Computed values

| Formula | Theory | Remark | Shortest distance to an Cu atom at the most stable adsorption site [Å] | Δz from the clean surface's topmost atom, at the most stable binding site [Å] | Bader charge at the most stable site [e] | abs(m$_s$) of the adatom from Hirshfeld partitioning, lowest-energy adsorption site [Bohr magnetons] |
|---|---|---|---|---|---|---|
| isolated Cu adatom on Cu(100) with in-surface Mg at a concentration of 1/4 ML | r2SCAN+rVV10 | the adatom is metastable, as it's lower once it enters or rearranges the surface; the added element's arrangement is assumed | 2.34 | 1.24 | -0.33 | 0.00 |